First-principles data

the study of adsorption in HSE06+D4 (starting from r²SCAN+rVV10's structures) predicts that the (001) Nb3Si5As surface [C2] has an E_ads(H) from HSE06+D4 of -0.50 eV.

the study of adsorption in HSE06+D4 (starting from r²SCAN's structures) gives the (11-3) Cu7Ge2 surface [C2/m] an E_ads(H) from HSE06+D4 of -0.41 eV, an E_ads(S) from HSE06+D4 of -1.23 eV and a HSE06+D4 adsorption energy difference (H minus S) of 0.82 eV.

the study of adsorption in HSE06+D4 (starting from r²SCAN's structures) predicts that the (100) Sc4GeP3 surface [Pm-3m] has an E_ads(H) from HSE06+D4 of -0.59 eV.

the study of adsorption in HSE06+D4 (starting from r²SCAN's structures) gives the (0001) Co10Ni3Si30 surface [R-3m] an E_ads(H) from HSE06+D4 of -0.41 eV, an E_ads(S) from HSE06+D4 of -0.30 eV and a HSE06+D4 adsorption energy difference (H minus S) of -0.11 eV.

the study of adsorption in HSE06+D4 (starting from r²SCAN's structures) gives the (210) surface of HfGe [Pnma] (slab: large) an E_ads(H) from HSE06+D4 of -0.20 eV, an E_ads(N) from HSE06+D4 of -0.85 eV and a HSE06+D4 adsorption energy difference (H minus N) of 0.65 eV.

the study of adsorption in HSE06+D4 (starting from r²SCAN's structures) gives the (010) Ga4As2O9 surface [Pbam] an E_ads(H) from HSE06+D4 of 1.43 eV.

the study of adsorption in HSE06+D4 (starting from r²SCAN's structures) predicts that the (0001) Nb3Al2C2 surface [P-6m2] has an E_ads(H) from HSE06+D4 of -0.44 eV.

the study of adsorption in HSE06+D4 (starting from r²SCAN+rVV10's structures) gives the (010) surface of VMnSn2Sb2 [F222] an E_ads(H) from HSE06+D4 of -0.08 eV.

the study of adsorption in HSE06+D4 (starting from r²SCAN+rVV10's structures) predicts that the (001) surface of NbV3O10 [P-4m2] has an E_ads(H) from HSE06+D4 of -0.99 eV.

the study of adsorption in HSE06+D4 (starting from r²SCAN's structures) predicts that the (103) LaPd2Ga2 surface [I4/mmm] has an E_ads(H) from HSE06+D4 of -0.72 eV, a HSE06-D4 adsorption energy of CO of -1.24 eV and an E_ads(H) − E_ads(CO) (HSE06+D4) of 0.52 eV.

the study of adsorption in HSE06+D4 (starting from r²SCAN's structures) predicts that the (10-110) Ti5CN4 surface [R-3m] has an E_ads(H) from HSE06+D4 of 0.09 eV.

the study of adsorption in HSE06+D4 (starting from r²SCAN's structures) predicts that the (102) chalcopyrite TlCuS2 surface has an E_ads(H) from HSE06+D4 of -0.37 eV.

the study of adsorption in HSE06+D4 (starting from r²SCAN's structures) predicts that the (001) VRh2Al4 surface [I4/mmm] has an E_ads(H) from HSE06+D4 of -0.76 eV, a HSE06-D4 adsorption energy of CO of -1.84 eV and an E_ads(H) − E_ads(CO) (HSE06+D4) of 1.09 eV.

the study of adsorption in HSE06+D4 (starting from r²SCAN's structures) gives the (01-12) surface of Pd5Pt3SiAs15 [R3] (slab: large) (remark: on one of two sides that nearly tie) an E_ads(H) from HSE06+D4 of -0.29 eV, an E_ads(S) from HSE06+D4 of -0.08 eV and a HSE06+D4 adsorption energy difference (H minus S) of -0.21 eV.

the study of adsorption in HSE06+D4 (starting from r²SCAN's structures) gives the (01-11) surface of CuAu2Zn2Ga [P-3m1] an E_ads(H) from HSE06+D4 of -0.05 eV, a HSE06-D4 adsorption energy of CO of -0.99 eV and an E_ads(H) − E_ads(CO) (HSE06+D4) of 0.94 eV.

the study of adsorption in HSE06+D4 (starting from r²SCAN's structures) predicts that the (010) surface of Mg3ZnO4 [Pmn21] has an E_ads(H) from HSE06+D4 of 0.29 eV.